Calculated properties

| formula | system | method | remark | share of the named motion in the band [%] |
|---|---|---|---|---|
| Si(100)-(2×1):H,NH2 (one of each per dimer, NH2 at the same end of every dimer in a row) | band of the antisymmetric deformation of CH3 bonded to N (mixed with the antisymmetric deformation of CH3 bonded to C; 6 modes per cell) at the reacting site after the step N-H* + Hf(NEtMe)4 → N-Hf(NEtMe)3* + HNEtMe, 1.2 nm² supercell | r²SCAN+rVV10 | the product may have lower forms | 71 |